First-principles data

| crystal | space group | case | functional | result |
|---|---|---|---|---|
| ErY2CuO6 | C2/m | neutral O vacancy, O-rich | DFT-r2SCAN | formation energy E_f 2.58 eV |
| Ba2MgH6 | R-3m, No. 166 | Cs on the Ba site | the study of a defect (r²SCAN+rVV10, against HSE06's band edges) | formation energy of the dopant with the Fermi level at midgap 1.41 eV |
| Pd2Sc23Ga7O48 | P1 | - | DFT-HSE06 | computed Eg 2.00 eV |
| K2MgTe2 | Ibam | (010) surface | r²SCAN+rVV10 | VBM depth below vacuum (semi-local functional) 4.28 eV; semi-local DFT electron affinity (EA) 1.32 eV |
| SrLaAgHgO4 | P2/m, No. 10 | - | DFT-r2SCAN | magnetic moment 0.00 Bohr magnetons per atom |
| zinc-blende InN | - | H in an interstitial position | r²SCAN, against HSE06's band edges | ΔE_form(H_i, q = +1) at the VBM -0.11 eV |
| ThSi2-type YSi2 | I41/amd, No. 141 | dilute solid solution of gallium | DFT-r2SCAN | Ga solution energy E_sol -0.41 eV; solution enthalpy ΔH_sol of Ga at the solid solubility limit -0.14 eV; misfit volume of Ga 1.8 Å³; excess of the dissolution enthalpy at saturation over its element-referenced value 0.27 eV |
| InSiO3 | C2/c, No. 15 | - | r²SCANh | magnetic moment 0.00 Bohr magnetons per atom |
| PdAlF5 | C2/c, No. 15 | - | DFT-r2SCAN | elastic shear modulus 38 GPa; Young's modulus 96 GPa |
| LaInSe2 | R-3m, No. 166 | - | DFT-r2SCAN | elastic shear modulus 19 GPa; Young's modulus 48 GPa |
| CeTbSe3 | Fddd, No. 70 | - | DFT-r2SCAN | E_form -2.17 eV per atom |
| orthorhombic CuGeO3 | Pmma | - | r²SCAN+U+rVV10 | elastic shear modulus 35 GPa; Young's modulus 89 GPa |
| Ba5Sb4Te3 | P-3m1, No. 164 | - | DFT-PBEsol | elastic shear modulus 14 GPa; Young's modulus 38 GPa |
| (01-15)-oriented YTa3C4 surface | R-3m, No. 166 | - | DFT-PBEsol | surface energy σ 2.07 J/m² |
| Ba3In(BO3)3 | R-3, No. 148 | Be on the B site | derived from HSE06, and from the study of a defect (r²SCAN, against HSE06's band edges) | depth of the dopant acceptor level from the nearest band edge 1.32 eV |
| Mg10Zn11Al2Si21P44 | C2, No. 5 | - | LAK | E_form -0.49 eV per atom |
| ZnSnF4 | C2/c, No. 15 | - | DFT-r2SCAN | energy relative to the most stable decomposition products 23 meV atom⁻¹ |
| BiInTe2 | R-3m, No. 166 | - | r²SCAN+rVV10 | elastic shear modulus 24 GPa; Young's modulus 60 GPa |
| Cs3B11CH2 | I4mm, No. 107 | - | r²SCAN+rVV10 | elastic shear modulus 31 GPa; Young's modulus 80 GPa |
| NaZn3GaS5 | P212121, No. 19 | - | r²SCAN+rVV10 | elastic shear modulus 31 GPa; Young's modulus 80 GPa |
| Cu2Te | P-3m1 | - | DFT-r2SCAN | magnetic moment 0.00 Bohr magnetons per atom |
| Cs2Zn5Te6 | P-4m2, No. 115 | - | r²SCAN+rVV10, for its lowest face | surface energy 0.17 J/m²; ionisation potential (IP) of the facet 1.19 eV |
| LiMg2Cd2AlTe6 | C2 | - | HSE06+D3 | computed min. direct gap 2.75 eV; computed E_gap with SO coupling 2.47 eV; D_calc 4.78 g/cm³; energy relative to the most stable decomposition products 29 meV atom⁻¹ |
| InAlSe3 | Cc, No. 9 | - | the study of doping limits (r²SCAN, against HSE06's band edges) | Fermi-level limit for hole doping, measured upward from the top of the valence band 0.41 eV; n-type pinning energy below the CBM 0.06 eV; lesser of the p-type doping limit above EV and the n-type doping limit below EC 0.06 eV |